Calculated properties

We ran rev-vdW-DF2 on Pt₃ZrTeSe₇ (space group P3m1, #156) and found that its ΔEf is -0.61 eV atom⁻¹.
When Cr₂CoGe (space group P4/mmm, #123) is calculated with optPBE-vdW, the ΔEf is 0.05 eV atom⁻¹.
We ran WC on MgMnAu₂ (space group Fm3̄m, #225) and found that its ΔEf is -0.28 eV atom⁻¹.
When HfVSnS6 (space group Cm) is calculated with rev-vdW-DF2, the ΔEf is -1.01 eV atom⁻¹.